Simulation summary

[PBEsol] CoPdNi5 in R3m: cell length a = 2.516 Å, cell length c = 42.61 Å, volumetric mass density = 9.788 g/cm3, ⟨dNN⟩ = 2.450 Å, shortest nearest-neighbor distance = 2.433 Å
[EAM (force field)] D024 ZrPt3, (0001) face, 6.9 Å film: surface energy γ = 1.76 J m-2